First-principles data

crystal & space group & system & theory & remark & result \\
\hline
trigonal HfW$_2$AlN$_4$ & #156 & on the lattice of NbW2AlN4 & r2SCAN+SOC & - & density of states within about 0.2 eV of the Fermi level 0.519 states/eV per atom \\
cubic LaCaAuAg & #216 & on the lattice of SrCaAuAg & WC & - & density of states within about 0.2 eV of the Fermi level 0.784 states/eV per atom; mean Fermi velocity 4.346 10⁵ m/s \\
monoclinic NaO$_3$ & #4 & +1% uniaxial strain along [001] & HSE06 & doubtful: it relaxed to a cell whose proportions differ from the given one's by over 8% & density of states within about 0.2 eV of the Fermi level 0.524 states/eV per atom; energy relative to the unstrained cell 0.148 meV/atom; uniaxial stress, positive in tension 0.261 GPa \\
hexagonal MgZnIn & #189 & - & LDA & - & density of states within about 0.2 eV of the Fermi level 0.297 states/eV per atom \\
tetragonal YCuP$_2$ & #119 & - & r2SCAN-L & - & density of states within about 0.2 eV of the Fermi level 0.230 states/eV per atom; mean Fermi velocity 4.513 10⁵ m/s \\
tetragonal Ta$_2$Cu$_2$Si$_2$AsP & #99 & on the lattice of Zr2Cu2Si2AsP & PBEsol & - & density of states within about 0.2 eV of the Fermi level 0.411 states/eV per atom \\
rhombohedral Pb$_2$Hg$_2$SeTe$_3$ & #166 & on the lattice of Pb2Sn2SeTe3 & PBEsol & doubtful & density of states within about 0.2 eV of the Fermi level 0.296 states/eV per atom \\
β1-Cu$_3$Al & #225 & +0.75% uniaxial strain along [111] & PBEsol & - & density of states within about 0.2 eV of the Fermi level 0.267 states/eV per atom; mean Fermi velocity 11.72 10⁵ m/s; energy relative to the unstrained cell 0.562 meV/atom; uniaxial stress, positive in tension 2.042 GPa \\